First-principles data

According to DFT-PBEsol, scheelite-type NdAsO4(001) (film 8.6 angstroms in thickness) has a mean NN distance of 1.820 Å, a height difference between the highest and lowest nuclei in the film of 7.489 Å and a minimum distance between any two atoms of 1.691 Å.
According to DFT (r2SCAN), wurtzite CdSe(10-10) (film 14.9 angstroms in thickness) has a mean NN distance of 2.619 Å, a height difference between the highest and lowest nuclei in the film of 13.03 Å and a minimum distance between any two atoms of 2.536 Å.
According to DFT-PBEsol, the (0001) surface of AgIn12Bi6 (space group R-3) (9.2 Å film) (remark: doubtful: the cells may differ in a second way, such as a distortion that only some of them made, so their differences needn't come from the stated change) has a mean NN distance of 3.011 Å and a minimum distance between any two atoms of 2.924 Å.
According to DFT (r2SCAN), In5PAs2Sb2(100) (space group I-4m2) (film 4.4 angstroms in thickness) has a mean NN distance of 2.632 Å, a height difference between the highest and lowest nuclei in the film of 3.558 Å and a minimum distance between any two atoms of 2.483 Å.
At the DFT (r2SCAN) level, NbTa2ZrN4(110) (space group P4mm) (film 4.4 angstroms in thickness) shows a mean NN distance of 2.164 Å, a height difference between the highest and lowest nuclei in the film of 2.610 Å and a minimum distance between any two atoms of 2.128 Å.
According to DFT (r2SCAN), Al3CoLa3Si2(10-10) (space group P-62m) (film 6.1 angstroms in thickness) has a mean NN distance of 2.697 Å, a height difference between the highest and lowest nuclei in the film of 5.033 Å and a minimum distance between any two atoms of 2.573 Å.
At the DFT-PBEsol level, a (100) surface slab of GaAuCa (around 8 Å in thickness, indices relative to the ordered structure's axes, outermost Ca exchanged for Y) shows a mean NN distance of 2.729 Å, a vertical distance between the top and bottom atoms of 6.404 Å and a minimum distance d_min from a substitution site to any atom in the rest of the slab of 2.850 Å.
At the hybrid DFT (HSE06) level, Li2O(001) (space group P42/mnm) (film 12.2 angstroms in thickness) shows a mean NN distance of 1.839 Å, a height difference between the highest and lowest nuclei in the film of 10.53 Å and a minimum distance between any two atoms of 1.741 Å.